With PBEsol, we obtain for the ferroelectric orthorhombic hafnia(110) surface (7.2 Å film) an ionization energy of 5.8 eV. With PBEsol, we obtain for the point defect Pt_{La}× (next to 2 Pt and 2 Ru) in Pt2Ru3La8 (space group #2) (26-atom cell) a density of states within about 0.4 eV of the Fermi energy of 0.738 states/eV per atom. With rVV10, we obtain for Al2VCl8 (space group #15) a max. atomic spin moment m_s of 2.552 μB. Calculations on the (100) surface of CdZnS2 (space group Pna21) (10.2 Å film) with HSE06 yield a calculated lowest direct bandgap of 2.822 eV. Calculations on Cu6Ni3Co (space group #5) with PBEsol yield an atomic volume of 11 Å³/atom. Calculations on Cd2K2SSe2 (space group #12) with r2SCAN yield a calculated electronic band gap of 1.8 eV. Calculations on the Cd2MgSTe2(010) surface (space group #8) (6.6 Å film) with PBEsol+D3(BJ) yield an ionization energy of 5.5 eV. Calculations on Hg substituting for In in AuAg2In (space group P4/mmm) (1 in 8) with r2SCAN yield a unit cell dimension a of 4.102 Å, a length of lattice vector c of 4.365 Å, a doped-site bond distance d_avg, averaged over the 12 nearest neighbours of 2.974 Å and a volume change per atom of 0.036 %. Calculations on the point defect Cu_{Ni} (next to 6 Au and 6 Ni) in Au2Ni7 (space group #162) (1 in 21) with HSE06 (remark: doubtful: it includes the strain energy of another functional's geometry) yield an energy of substitution of 0.4 eV. With SevenNet-0 (machine-learned potential), we obtain for a neutral Y vacancy in LaYAuZn (space group P4mm) (32-atom cell, from the pure elements) an E_f of 1.1 eV. With HSE06, we obtain for a neutral Pd vacancy (site 1 of 3) in FePd3 (space group I4/mmm) (32-atom cell) a density of states within about 0.4 eV of the Fermi energy of 0.375 states/eV per atom, a near-E_F spin polarization of -46.78 %, a total spin magnetic moment of the cell of 35.5 μB and a max. atomic spin moment m_s of 3.835 μB. Calculations on a (10-10) film of Fe3Ga (about 13 Å thick, with Co for the outermost Fe) with PBEsol yield a density of states within about 0.2 eV of the Fermi energy of 0.776 states/eV per atom, a near-E_F spin polarization of -16.43 % and a max. atomic spin moment m_s of 2.309 μB.